outward diffusion of F at the Al-terminated Al3Ti(110) surface, 1.4 F atoms/nm², from its most stable site 2.15 to 5 Å deep to that up to 2.15 Å deep by RPBE + harmonic transition-state theory on rescaled rev-vdW-DF2 geometries and vibrations (remark: not checked against measurements; almost no barrier, so only a formal rate) => base-10 logarithm of the rate constant in s⁻¹ at 200 °C 12.8, base-10 logarithm of the rate constant in s⁻¹ at 300 °C 12.8, base-10 logarithm of the rate constant in s⁻¹ at 400 °C 12.8
diffusion of N toward the bulk at the stepped Ir(211) surface, N coverage 5.5 nm⁻² (4 per cell), least strongly bound atom, lowest-energy adsorption site → lowest-energy subsurface site (depth ≤ 2.15 Å), others stay on the surface by r2SCAN+rVV10 + harmonic transition-state theory on rescaled rev-vdW-DF2 geometries and vibrations (remark: not checked against measurements; metastable, as a structure with two adatoms bonded lies lower) => base-10 logarithm of the rate constant in s⁻¹ at 200 °C -10.1, base-10 logarithm of the rate constant in s⁻¹ at 300 °C -6.1, base-10 logarithm of the rate constant in s⁻¹ at 400 °C -3.3
inward diffusion of C at the ferromagnetic Ni(111) surface, 2.1 C atoms/nm², from its most stable site on the surface to that up to 2.15 Å deep by rev-vdW-DF2 + harmonic transition-state theory (remark: this method missed its lab check) => base-10 logarithm of the rate constant in s⁻¹ at 200 °C 5.0, base-10 logarithm of the rate constant in s⁻¹ at 300 °C 6.4, base-10 logarithm of the rate constant in s⁻¹ at 400 °C 7.4
oxygen diffusion toward the stepped Rh(211) surface from below, adsorbate density 5.6 O nm⁻² (4/cell), subsurface-to-surface path of the weakest-bound atom between its lowest-energy sites, initial depth up to 2.15 Å, remaining adsorbates on the surface by rev-vdW-DF2 + harmonic transition-state theory (remark: not checked against measurements) => base-10 logarithm of the rate constant in s⁻¹ at 200 °C 8.5, base-10 logarithm of the rate constant in s⁻¹ at 300 °C 9.3, base-10 logarithm of the rate constant in s⁻¹ at 400 °C 9.9
amorphous ZnSnO3, reaction Sn-O + H2 → Sn-H + H-O of one molecule with one Sn-O bond, at one 2.09 Å bond picked as typical, with the attacked Sn bonded to 6 O, and the leaving O to 2 Sn and 1 Zn at angles of 98° and 108° to the bond by transition-state theory on r2SCAN+rVV10 (remark: not checked against measurements; a learned potential made the glass; other bonds change too; may be several orders of magnitude too high; the search is unsure in glasses with a metal; reducing the cations instead may be far more favourable; no tunnelling or back reaction) => common logarithm of the rate constant in s⁻¹ at T = 25 °C, given a molecule neighboring the bond -8.6, log₁₀ of the pseudo-first-order rate constant per bond in s⁻¹, in equilibrium with gas at 1 bar and 25 °C -30.1
N migration toward the interior of θ-CuAl2 at its Al-terminated (001) surface, initial state: most stable subsurface site down to 2.15 Å, final state: most stable site 2.15–5 Å deep, moving atom: the most weakly adsorbed of 4 N per cell (5.5 nm⁻²), others remain adsorbed by r2SCAN+rVV10 + harmonic transition-state theory on rescaled rev-vdW-DF2 geometries and vibrations (remark: not checked against measurements; a whole plane shifted sideways, so it may depend on the slab's size) => base-10 logarithm of the rate constant in s⁻¹ at 200 °C 2.9, base-10 logarithm of the rate constant in s⁻¹ at 300 °C 4.7, base-10 logarithm of the rate constant in s⁻¹ at 400 °C 6.0
inward diffusion of F at the Cu(100) surface, the most weakly bound atom of an adsorbed layer of 10.2 F atoms/nm² (6 per cell), with the others left on the surface, from its most stable site on the surface to that 2.15 to 4.3 Å deep by BEEF-vdW + harmonic transition-state theory on rescaled rev-vdW-DF2 geometries and vibrations (remark: not checked against measurements; a lower route may have been missed; rough, as the saddle is mainly a motion of other atoms; the saddle leads to a state with another adatom moved) => base-10 logarithm of the rate constant in s⁻¹ at 200 °C -11.8, base-10 logarithm of the rate constant in s⁻¹ at 300 °C -7.6, base-10 logarithm of the rate constant in s⁻¹ at 400 °C -4.7
B diffusion toward the bulk at the Ru(10-11) surface, 1.5 × 10¹⁴ B atoms/cm², from the preferred adsorption site to the preferred site up to 2.15 Å below the surface by r2SCAN+rVV10 + harmonic transition-state theory on rescaled rev-vdW-DF2 geometries and vibrations (remark: not checked against measurements) => base-10 logarithm of the rate constant in s⁻¹ at 200 °C -7.2, base-10 logarithm of the rate constant in s⁻¹ at 300 °C -3.6, base-10 logarithm of the rate constant in s⁻¹ at 400 °C -1.1